Computed values

Task: estimate the GGA-PBEsol result for Mo6BaS8 in R-3, No. 148.
Answer: shear modulus 31 GPa and Young's modulus 80 GPa

Q: What does r²SCAN give for PdTiGe in Pnma, No. 62?
A: The shear modulus is 75 GPa and the Young's modulus is 196 GPa.